{"compound": "Ru(CO)3(OH2) + CO dissociation channel of the isolated Ru(CO)4(OH2) molecule", "method": "r²SCAN-D4//ωB97X-D3(BJ)", "remark": "not checked against measurements", "0 K bond dissociation energy [eV]": 1.24}